Relaxed structures from a DFT study of a neutral C atom on As's site in clean InAs(110)

They can include metastable forms and reference structures, such as a clean host or a free molecule. Learned potentials proposed many of the starting structures, and made any amorphous part.

A slab (As53CH12In54, net moment 1 μB), relaxed in r2SCAN+rVV10 with the first 24 atoms held:
120
Lattice="12.9031 0 0 0 12.1652 0 0 0 32.5" pbc="T T F"
H 0 1.01 6
H 4.301 1.01 6
H 8.602 1.01 6
H 0 7.093 6
H 4.301 7.093 6
H 8.602 7.093 6
H 2.151 3.679 6.18
H 6.452 3.679 6.18
H 10.753 3.679 6.18
H 2.151 9.761 6.18
H 6.452 9.761 6.18
H 10.753 9.761 6.18
In 0 0 7.429
In 4.301 0 7.429
In 8.602 0 7.429
As 2.151 4.562 7.429
As 6.452 4.562 7.429
As 10.753 4.562 7.429
In 0 6.083 7.429
In 4.301 6.083 7.429
In 8.602 6.083 7.429
As 2.151 10.645 7.429
As 6.452 10.645 7.429
As 10.753 10.645 7.429
In 2.15 2.935 9.516
In 6.452 2.938 9.521
In 10.752 2.937 9.521
In 2.151 9.021 9.52
In 6.452 9.02 9.521
In 10.752 9.02 9.521
As -0.001 1.416 9.617
As 4.302 1.415 9.617
As 8.602 1.416 9.617
As -0.001 7.5 9.615
As 4.302 7.5 9.615
As 8.602 7.498 9.617
As 2.15 4.447 11.684
As 6.452 4.445 11.694
As 10.752 4.445 11.694
In -0.001 5.965 11.744
In 4.302 5.965 11.744
In 8.602 5.964 11.748
As 2.151 10.529 11.693
As 6.453 10.527 11.695
As 10.751 10.527 11.695
In 4.303 12.046 11.747
In 8.602 12.048 11.748
In 12.902 12.046 11.747
In 2.15 2.93 13.84
As 4.303 1.413 13.88
As 8.602 1.414 13.882
As 12.901 1.412 13.88
In 6.452 2.935 13.859
In 10.752 2.935 13.859
As 4.302 7.495 13.877
As 8.602 7.492 13.885
As 12.902 7.495 13.878
In 2.15 9.014 13.853
In 6.453 9.014 13.858
In 10.751 9.014 13.858
As 2.151 4.448 15.994
As 6.454 4.444 16.025
As 10.751 4.444 16.025
In 4.303 5.966 16.016
In 8.602 5.97 16.031
In 12.901 5.966 16.017
As 2.15 10.531 16.013
As 6.456 10.526 16.021
As 10.748 10.526 16.021
In 4.305 12.045 16.018
In 12.899 12.046 16.018
In 8.602 12.052 16.021
In 2.151 2.927 18.145
As 4.304 7.508 18.148
As 12.9 7.508 18.148
As 4.304 1.409 18.157
As 8.602 1.409 18.166
As 12.9 1.41 18.157
In 6.452 2.935 18.194
In 10.752 2.935 18.194
As 8.602 7.5 18.173
In 2.151 9.024 18.179
In 6.454 9.028 18.197
In 10.75 9.028 18.196
As 2.15 4.438 20.287
In 0.007 5.98 20.276
In 4.293 5.98 20.277
In 8.602 5.958 20.301
In 8.602 12.045 20.301
In 0.005 12.055 20.297
In 4.296 12.055 20.297
As 6.443 4.436 20.36
As 10.761 4.435 20.36
As 2.15 10.515 20.353
As 6.446 10.511 20.379
As 10.758 10.511 20.379
As 0.021 1.437 22.46
As 4.28 1.437 22.46
As 8.602 1.437 22.453
In 2.15 3.006 22.536
As 0.009 7.477 22.46
As 4.291 7.477 22.46
As 8.602 7.489 22.467
In 6.439 2.952 22.577
In 10.765 2.952 22.577
In 2.15 9.016 22.557
In 6.441 9.009 22.594
In 10.762 9.008 22.594
C 2.15 4.616 24.051
In 0.141 5.435 24.116
In 4.16 5.435 24.115
In 0.004 11.607 24.141
In 4.297 11.608 24.141
In 8.602 11.617 24.143
In 8.602 5.523 24.191
As 6.385 4.251 24.896
As 10.819 4.251 24.896
As 2.15 10.32 24.875
As 6.451 10.34 24.89
As 10.753 10.34 24.89

A slab (As53CH12In54, net moment 0.8 μB), relaxed in r2SCAN+rVV10 with the first 24 atoms held:
120
Lattice="12.9031 0 0 0 12.1652 0 0 0 32.5" pbc="T T F"
H 0 1.01 6
H 4.301 1.01 6
H 8.602 1.01 6
H 0 7.093 6
H 4.301 7.093 6
H 8.602 7.093 6
H 2.151 3.679 6.18
H 6.452 3.679 6.18
H 10.753 3.679 6.18
H 2.151 9.761 6.18
H 6.452 9.761 6.18
H 10.753 9.761 6.18
In 0 0 7.429
In 4.301 0 7.429
In 8.602 0 7.429
As 2.151 4.562 7.429
As 6.452 4.562 7.429
As 10.753 4.562 7.429
In 0 6.083 7.429
In 4.301 6.083 7.429
In 8.602 6.083 7.429
As 2.151 10.645 7.429
As 6.452 10.645 7.429
As 10.753 10.645 7.429
In 2.151 2.94 9.523
In 6.451 2.94 9.523
In 10.753 2.938 9.522
In 2.151 9.021 9.52
In 6.451 9.021 9.52
In 10.753 9.022 9.522
As 0.001 1.417 9.617
As 4.301 1.418 9.615
As 8.601 1.417 9.617
As 0 7.5 9.614
As 4.301 7.497 9.619
As 8.602 7.5 9.614
As 10.753 4.448 11.692
As 2.15 4.452 11.692
As 6.452 4.451 11.692
In 8.604 5.971 11.748
In 12.901 5.971 11.748
As 2.151 10.529 11.69
As 6.452 10.529 11.69
As 10.753 10.534 11.691
In 4.301 12.05 11.746
In 4.301 5.971 11.76
In 0.001 12.052 11.751
In 8.601 12.052 11.751
As 0 1.421 13.882
As 4.301 1.421 13.872
As 8.602 1.421 13.882
In 2.151 2.943 13.859
In 6.451 2.943 13.859
In 10.753 2.943 13.862
As 4.301 7.495 13.899
As 8.608 7.501 13.879
As 12.898 7.501 13.879
In 2.15 9.018 13.855
In 6.452 9.018 13.855
In 10.753 9.033 13.863
As 10.753 4.438 16.032
As 2.148 4.456 16.016
As 6.454 4.456 16.016
In 8.608 5.977 16.027
In 12.897 5.977 16.027
As 2.149 10.543 16.002
As 6.453 10.543 16.001
As 10.753 10.552 16.02
In 0.006 12.073 16.037
In 4.301 12.064 16.019
In 8.597 12.073 16.037
In 4.301 5.976 16.058
As 4.301 1.434 18.147
As 0.031 1.431 18.181
As 8.571 1.431 18.181
In 10.753 2.921 18.208
In 2.173 2.989 18.217
In 6.429 2.989 18.217
As 0.004 7.512 18.151
As 4.301 7.523 18.18
As 8.598 7.512 18.151
In 10.753 9.031 18.187
In 2.157 9.053 18.183
In 6.445 9.053 18.183
As 2.219 4.521 20.349
In 0.005 5.96 20.284
In 8.597 5.96 20.284
As 10.753 10.556 20.33
In 0.039 12.053 20.318
In 4.301 12.054 20.273
In 8.563 12.052 20.318
As 10.753 4.422 20.36
As 6.383 4.521 20.35
As 2.177 10.483 20.379
As 6.425 10.483 20.379
In 4.301 6.24 20.493
C 4.301 7.526 22.311
As 4.301 1.451 22.423
As 0.071 7.565 22.373
As 8.532 7.566 22.374
As 0.04 1.44 22.469
As 8.563 1.44 22.469
In 2.478 8.793 22.498
In 6.125 8.793 22.498
In 10.753 9.02 22.516
In 10.753 2.93 22.595
In 2.176 3.029 22.571
In 6.426 3.028 22.571
In 4.304 5.93 23.809
In 0.001 5.59 24.071
In 8.6 5.59 24.071
In 0.055 11.515 24.057
In 8.548 11.515 24.057
In 4.301 11.597 24.08
As 10.752 4.328 24.846
As 2.27 4.513 24.754
As 6.333 4.509 24.756
As 2.208 10.221 24.756
As 6.395 10.221 24.756
As 10.753 10.328 24.813

A slab (As53CH12In54, net moment 0.3 μB), relaxed in r2SCAN+rVV10 with the first 24 atoms held:
120
Lattice="12.9031 0 0 0 12.1652 0 0 0 32.5" pbc="T T F"
H 0 1.01 6
H 4.301 1.01 6
H 8.602 1.01 6
H 0 7.093 6
H 4.301 7.093 6
H 8.602 7.093 6
H 2.151 3.679 6.18
H 6.452 3.679 6.18
H 10.753 3.679 6.18
H 2.151 9.761 6.18
H 6.452 9.761 6.18
H 10.753 9.761 6.18
In 0 0 7.429
In 4.301 0 7.429
In 8.602 0 7.429
As 2.151 4.562 7.429
As 6.452 4.562 7.429
As 10.753 4.562 7.429
In 0 6.083 7.429
In 4.301 6.083 7.429
In 8.602 6.083 7.429
As 2.151 10.645 7.429
As 6.452 10.645 7.429
As 10.753 10.645 7.429
In 2.151 2.946 9.533
In 6.453 2.942 9.524
In 10.751 2.942 9.524
In 2.151 9.02 9.52
In 6.45 9.021 9.522
In 10.754 9.021 9.522
As 0 1.421 9.613
As 4.301 1.421 9.613
As 8.602 1.418 9.614
As 0.001 7.497 9.616
As 4.301 7.497 9.616
As 8.602 7.502 9.614
As 2.151 4.442 11.718
As 6.457 4.45 11.695
As 10.748 4.45 11.695
In 0.001 5.965 11.749
In 4.3 5.965 11.749
As 2.151 10.534 11.685
As 6.45 10.533 11.69
As 10.755 10.533 11.69
In 0.002 12.055 11.745
In 4.3 12.055 11.745
In 8.602 12.052 11.746
In 8.602 5.981 11.753
As 0 1.421 13.873
As 4.302 1.421 13.873
As 8.603 1.403 13.885
In 2.151 2.944 13.907
In 6.457 2.938 13.863
In 10.748 2.938 13.863
As 0.002 7.506 13.871
As 4.3 7.506 13.871
As 8.602 7.52 13.881
In 2.151 9.031 13.855
In 6.443 9.038 13.868
In 10.762 9.038 13.868
As 6.441 4.456 16.011
As 10.764 4.456 16.011
In 0.023 5.98 16.014
In 4.279 5.981 16.014
In 8.603 5.961 16.004
As 2.151 10.545 16.011
As 6.421 10.54 16.037
As 10.784 10.54 16.037
In 8.603 12.031 16.03
In 0.023 12.101 16.044
In 4.279 12.101 16.044
As 2.151 4.434 16.083
As 8.603 1.441 18.128
As 8.603 7.505 18.126
As 0.069 1.509 18.151
As 4.234 1.509 18.151
In 6.438 2.95 18.197
In 10.767 2.95 18.197
As 0.032 7.449 18.183
As 4.27 7.449 18.183
In 2.151 9.016 18.169
In 6.42 8.984 18.187
In 10.786 8.984 18.187
In 2.152 3.181 18.466
In 0.324 5.768 20.238
In 3.98 5.768 20.238
In 4.305 12.088 20.238
In 12.901 12.088 20.238
C 2.151 4.486 20.254
As 6.38 4.501 20.314
As 10.826 4.501 20.314
In 8.603 5.975 20.262
As 2.152 10.538 20.318
As 6.446 10.535 20.303
As 10.76 10.535 20.303
In 8.604 12.065 20.25
In 2.152 3.251 22.117
As 0.069 1.542 22.321
As 4.234 1.543 22.321
As 0.038 7.481 22.307
As 4.265 7.481 22.308
As 8.603 1.463 22.385
As 8.603 7.539 22.401
In 6.439 2.98 22.503
In 10.768 2.98 22.503
In 6.41 9.023 22.5
In 10.797 9.023 22.5
In 2.152 9.046 22.553
In 8.604 11.619 24.049
In 0.04 11.733 24.02
In 4.264 11.733 24.02
In 0.002 5.569 24.072
In 4.303 5.568 24.072
In 8.604 5.553 24.095
As 2.152 4.214 24.62
As 6.448 4.282 24.822
As 10.759 4.282 24.822
As 2.152 10.426 24.813
As 6.4 10.409 24.762
As 10.807 10.409 24.762

A slab (As53CH12In54), relaxed in r2SCAN+rVV10 with the first 24 atoms held:
120
Lattice="12.9031 0 0 0 12.1652 0 0 0 32.5" pbc="T T F"
H 0 1.01 6
H 4.301 1.01 6
H 8.602 1.01 6
H 0 7.093 6
H 4.301 7.093 6
H 8.602 7.093 6
H 2.151 3.679 6.18
H 6.452 3.679 6.18
H 10.753 3.679 6.18
H 2.151 9.761 6.18
H 6.452 9.761 6.18
H 10.753 9.761 6.18
In 0 0 7.429
In 4.301 0 7.429
In 8.602 0 7.429
As 2.151 4.562 7.429
As 6.452 4.562 7.429
As 10.753 4.562 7.429
In 0 6.083 7.429
In 4.301 6.083 7.429
In 8.602 6.083 7.429
As 2.151 10.645 7.429
As 6.452 10.645 7.429
As 10.753 10.645 7.429
In 2.152 2.942 9.523
In 6.45 2.942 9.523
In 10.753 2.94 9.521
In 2.154 9.017 9.52
In 6.449 9.017 9.52
In 10.753 9.029 9.526
As 0.002 1.42 9.613
As 4.301 1.421 9.61
As 8.601 1.42 9.613
As 4.301 7.488 9.633
As 8.605 7.499 9.616
As 12.9 7.499 9.616
As 10.753 4.433 11.699
As 2.152 4.452 11.69
As 6.451 4.452 11.69
In 8.607 5.966 11.749
In 12.899 5.966 11.749
As 2.153 10.533 11.683
As 6.45 10.533 11.683
As 10.753 10.549 11.691
In 4.302 12.057 11.742
In 4.302 5.974 11.793
In 0.011 12.064 11.753
In 8.593 12.064 11.753
In 2.173 9.026 13.85
In 6.431 9.026 13.85
In 10.754 9.009 13.838
As 0.034 1.419 13.895
As 4.302 1.425 13.869
As 8.569 1.419 13.895
In 10.754 2.906 13.861
In 2.175 2.982 13.883
In 6.429 2.983 13.883
As 0.01 7.503 13.869
As 4.302 7.483 13.944
As 8.593 7.503 13.869
As 2.222 4.538 16.015
As 6.382 4.538 16.015
As 10.754 4.459 15.987
In 0.013 5.971 16.018
In 8.592 5.971 16.018
As 2.186 10.467 16.049
As 6.419 10.467 16.049
As 10.754 10.533 15.986
In 0.04 12.007 16.014
In 4.303 12.034 15.989
In 8.566 12.007 16.013
In 4.303 6.222 16.303
As 0.015 1.433 18.099
As 4.302 1.435 18.102
As 8.59 1.433 18.099
In 10.754 2.938 18.143
In 2.157 2.977 18.139
In 6.449 2.977 18.139
C 4.303 7.513 18.103
As 0.076 7.556 18.105
As 8.53 7.556 18.105
In 2.478 8.795 18.14
In 6.127 8.795 18.14
In 10.754 9.01 18.146
In 4.303 6.22 19.907
As 2.22 4.54 20.248
As 6.386 4.541 20.248
In 0.014 5.992 20.206
In 8.593 5.992 20.206
As 2.187 10.464 20.221
As 6.419 10.464 20.221
In 0.042 12.018 20.19
In 4.304 12.046 20.223
In 8.565 12.018 20.19
As 10.755 4.465 20.284
As 10.755 10.533 20.293
As 4.304 7.546 22.24
As 0.036 1.46 22.31
As 4.304 1.462 22.346
As 8.571 1.46 22.31
As 0.009 7.545 22.365
As 8.599 7.544 22.365
In 2.175 3.025 22.452
In 6.433 3.025 22.451
In 10.755 2.951 22.477
In 2.171 9.078 22.494
In 6.437 9.078 22.494
In 10.755 9.061 22.521
In 0.001 5.559 24.05
In 4.305 5.595 23.964
In 8.608 5.559 24.05
In 0.017 11.679 24.046
In 8.591 11.679 24.046
In 4.304 11.67 24.067
As 2.175 4.31 24.77
As 6.433 4.31 24.77
As 10.756 4.264 24.782
As 2.155 10.387 24.802
As 6.454 10.387 24.802
As 10.756 10.424 24.797

A slab (As53CH12In54), relaxed in r2SCAN+rVV10 with the first 24 atoms held:
120
Lattice="12.9031 0 0 0 12.1652 0 0 0 32.5" pbc="T T F"
H 0 1.01 6
H 4.301 1.01 6
H 8.602 1.01 6
H 0 7.093 6
H 4.301 7.093 6
H 8.602 7.093 6
H 2.151 3.679 6.18
H 6.452 3.679 6.18
H 10.753 3.679 6.18
H 2.151 9.761 6.18
H 6.452 9.761 6.18
H 10.753 9.761 6.18
In 0 0 7.429
In 4.301 0 7.429
In 8.602 0 7.429
As 2.151 4.562 7.429
As 6.452 4.562 7.429
As 10.753 4.562 7.429
In 0 6.083 7.429
In 4.301 6.083 7.429
In 8.602 6.083 7.429
As 2.151 10.645 7.429
As 6.452 10.645 7.429
As 10.753 10.645 7.429
In 10.752 2.914 9.513
In 2.172 2.972 9.543
In 6.43 2.972 9.543
In 2.179 9.018 9.514
In 6.424 9.018 9.514
In 10.753 9.002 9.505
As 0.028 1.415 9.624
As 4.301 1.419 9.611
As 8.574 1.415 9.624
As 0.011 7.501 9.608
As 8.591 7.501 9.608
As 4.301 7.466 9.652
As 2.221 4.527 11.688
As 6.382 4.527 11.688
As 10.753 4.451 11.661
In 0.012 5.959 11.738
In 8.591 5.958 11.738
As 2.185 10.458 11.723
As 6.417 10.458 11.723
As 10.753 10.529 11.659
In 0.04 11.999 11.731
In 4.302 12.024 11.718
In 8.563 11.999 11.732
In 4.301 6.205 12.002
As 0.016 1.419 13.823
As 4.301 1.424 13.83
As 8.587 1.419 13.823
In 10.753 2.921 13.805
In 2.155 2.965 13.805
In 6.448 2.965 13.805
As 0.074 7.543 13.825
C 4.301 7.499 13.806
As 8.529 7.543 13.825
In 2.476 8.781 13.801
In 6.127 8.782 13.801
In 10.753 8.997 13.805
In 4.302 6.218 15.618
As 2.219 4.542 15.913
As 6.385 4.542 15.913
As 10.753 4.465 15.943
In 0.012 5.978 15.926
In 8.592 5.978 15.926
As 2.187 10.469 15.878
As 6.415 10.469 15.878
As 10.753 10.539 15.947
In 0.041 12.01 15.922
In 8.562 12.01 15.922
In 4.302 12.038 15.955
As 0.034 1.44 18.029
As 8.57 1.44 18.029
As 4.302 7.505 17.965
As 4.302 1.446 18.063
In 10.753 2.928 18.084
In 2.174 3.003 18.061
In 6.43 3.003 18.061
As 0.01 7.526 18.063
As 8.594 7.525 18.063
In 2.175 9.05 18.094
In 6.429 9.049 18.095
In 10.753 9.033 18.112
In 4.302 6 20.116
In 8.608 5.994 20.185
In 12.9 5.995 20.186
In 0.011 12.1 20.18
In 4.302 12.093 20.199
In 8.593 12.1 20.18
As 10.754 4.444 20.251
As 2.152 4.465 20.255
As 6.452 4.465 20.254
As 2.153 10.554 20.259
As 6.451 10.554 20.259
As 10.754 10.571 20.256
As 0.004 1.466 22.345
As 8.6 1.466 22.345
As 4.302 7.546 22.281
As 8.609 7.549 22.336
As 12.898 7.549 22.336
As 4.302 1.464 22.358
In 2.154 2.997 22.483
In 6.45 2.997 22.482
In 10.753 2.992 22.487
In 2.152 9.071 22.473
In 6.452 9.071 22.472
In 10.753 9.088 22.475
In -0.001 5.586 24.048
In 4.303 5.596 24.012
In 8.606 5.586 24.048
In 0.005 11.657 24.048
In 8.6 11.657 24.048
In 4.302 11.651 24.055
As 2.159 4.318 24.782
As 6.446 4.318 24.782
As 10.754 4.303 24.792
As 2.151 10.367 24.788
As 6.453 10.368 24.788
As 10.754 10.382 24.791
